Computed values

r2SCANh predicts that orthorhombic V5GaC2 (space group No. 71) has a net magnetic moment of 0.00 μB/atom. DFT-r2SCAN predicts that Bi16ZrTi15O56 (space group P-1) has a net magnetic moment of 0.00 μB/atom. DFT-r2SCAN predicts that monoclinic Mg3Ta2O8 (space group No. 15) has a net magnetic moment of 0.00 μB/atom. r2SCAN+rVV10 predicts that rhombohedral Sr3Au2 (space group No. 148) has a net magnetic moment of 0.00 μB/atom. DFT-HSE06 gives delafossite CuInO2 a net magnetic moment of 0.00 μB/atom. r2SCAN+rVV10 predicts that In7TiAs8S32 (space group I-4) (remark: the magnetic order is undecided) has a net magnetic moment of 0.02 μB/atom. r2SCAN+rVV10 gives Cu2MgSiTeSe3 (space group Pmn21) a net magnetic moment of 0.00 μB/atom. DFT-HSE06 gives monoclinic Fe8PdGa7Te8O48 (space group No. 5) (remark: the magnetic order is undecided) a net magnetic moment of 0.12 μB/atom. DFT-r2SCAN gives cubic BaIn (space group No. 221) a net magnetic moment of 0.00 μB/atom. optB86b-vdW predicts that triclinic AgTe5 (space group No. 2) has a net magnetic moment of 0.00 μB/atom. r2SCAN+rVV10 predicts that orthorhombic Sr2AgCd (space group No. 38) has a net magnetic moment of 0.00 μB/atom. DFT-HSE06 predicts that tetragonal Ba8ZrTi7O24 (space group No. 107) has a net magnetic moment of 0.00 μB/atom. r2SCANh predicts that Mg16TiSn15O48 (space group R3) has a net magnetic moment of 0.00 μB/atom. DFT-r2SCAN gives tetragonal Sc5Cu2 (space group No. 139) a net magnetic moment of 0.15 μB/atom. DFT-r2SCAN gives ilmenite-type MnSnO3 a net magnetic moment of 0.00 μB/atom. DFT-r2SCAN predicts that triclinic Gd8Lu7VO24 (space group No. 2) (remark: the magnetic order is undecided) has a net magnetic moment of 0.65 μB/atom.